Computed values

r2SCAN+rVV10 and r2SCAN predicts that Ag2Ba2AsP (space group P-6m2, hexagonal) (remark: signs depend on the cell's orientation) has a piezoelectric stress coefficient (e22) of -0.04 C/m².
r²SCAN predicts that TlAs2O6 (space group P-31m, trigonal) (remark: without LO-TO splitting) has a highest zone-center phonon frequency of 745 cm⁻¹.